Simulation summary

crystal  space group  method  result
C$_2$H$_9$AsN$_4$O$_4$S  P$\bar{1}$  HSE06  calculated band gap 4.5 eV
C$_{16}$H$_{16}$N$_2$O$_3$  P$\bar{1}$  r2SCAN+rVV10 shifted to the HSE06 gap  refractive index at 589 nm (at 51° from c) 1.62; refractive index at 589 nm (at 38° from a) 1.97; refractive index at 589 nm (at 51° from b) 2.21
WFe14Ge  Cmmm  r2SCAN  formation energy 0.0 eV per atom
Sr$_8$Bi$_2$Sb$_3$  Cmmm  r2SCAN+rVV10  magnetic moment 0.0 μB per atom